Si vacancy containing 2 H atoms close to the interface between Si₄O₅N₂ and the underlying Si(001), Si side of interface 1, d = 1.0 Å
functional: HSE06
remark: one site in one model; shallow levels aren't counted; includes a wider rearrangement of the stack
stable charge state throughout the Si band gap: 0.00 e

a regular Si-Si bond with added H and F near the interface of SiO2 on Si(001) (model 2), 1.9 Å into the Si from interface 1
functional: HISS
remark: one site in one model; shallow levels aren't counted
stable charge state throughout the Si band gap: 0.00 e